First-principles data

AlTaSe2S2 [P-1, triclinic] by SevenNet-0 (machine-learned potential) (remark: doubtful: it includes the strain energy of another functional's geometry) -> ΔH_f -0.9 eV atom⁻¹